InGa5P3As3 [Pm], +3% uniaxial strain along [001] | DFT-PBEsol | ΔE vs. the undeformed cell 6.733 meV/atom | σ (uniaxial, tension positive) 3.240 GPa